Simulation summary

## Sc2InGaO6 (space group Cm, No. 8), under uniaxial strain of +0.75% in the [010] direction
DFT-PBE results
maximum first-shell In–neighbour separation r_max: 2.302 Å
mean strain normal to the load axis: 0.049 %

## Pt2Ni2GeSi3 (space group Pm), -0.8% biaxial strain in the (001) plane
DFT-PBEsol results
volume: 13.6 Å³ per atom

## RuCoPdSi6 (space group I4mm, No. 107)
DFT-r2SCAN results
remark: doubtful: it includes the strain energy of another functional's geometry
enthalpy of formation: -0.29 eV per atom

## Cd4Te3Se (space group P-43m, No. 215), +0.5% (111) biaxial strain
DFT-PBE results
volume: 34.8 Å³ per atom

## Hf2SeSF4 (space group P4/mmm, No. 123)
PET-MAD-S 1.6 (machine-learned potential) results
enthalpy of formation: -3.01 eV per atom

## silver indium sulfide (space group P63/mmc, No. 194)
DFT-PBEsol results
enthalpy of formation: -0.35 eV per atom

## Mn4AuZn3 (space group P4/mmm, No. 123), under uniaxial strain of -0.5% in the [100] direction
DFT-PBEsol results
calculated electronic band gap: 0.00 eV

## ZrTa7C8 (space group P2/m), at 7.5 GPa
DFT-r2SCAN results
calculated electronic band gap: 0.00 eV

## In3AlN2Sb2 (space group Pmm2, No. 25), ε = -2.4% along [010], all other strain components zero
DFT-PBEsol results
calculated electronic band gap: 0.00 eV

## HfTi3O8 (space group P2/m, No. 10)
GW (G₀W₀@PBEsol) results
calculated electronic band gap: 3.49 eV

## CdZnNb2S7 (space group C2)
DFT-PBE results
calculated electronic band gap: 0.78 eV

## NaMo3Se3 (space group P63/m), -1.5% biaxial strain in the (11-20) plane
DFT-PBE results
calculated electronic band gap: 0.00 eV

## α-titanium
DFT (LDA) results
DOS within ~0.2 eV of E_F: 1.091 states/eV per atom
⟨v_F⟩: 2.706 10⁵ m/s

## CaCu2Si2 (space group I4/mmm)
SevenNet-l3i5 (machine-learned potential) results
lowest zone-centre optic mode frequency (negative when imaginary): 92.80 cm-1

## KAgH2O2 (space group Pm, No. 6)
GW (G₀W₀@PBE) results
calculated electronic band gap: 2.67 eV

## WRuIrCo (space group Pmmm, No. 47), under uniaxial strain of +1.5% in the [100] direction
optB88-vdW results
lowest zone-centre optic mode frequency (negative when imaginary): 85.59 cm-1